Computed values

In<sub>6</sub>N<sub>2</sub>P<sub>3</sub>As [P3m1], sulfur substitutional on nitrogen (SN) (site 2 of 2), site fraction 1/8; r2SCAN meta-GGA; cell length a 4.029 Å; lattice constant c 19.73 Å; mean distance between the dopant and its 4 nearest neighbours 2.671 Å; relative change in mean atomic volume 2.349 %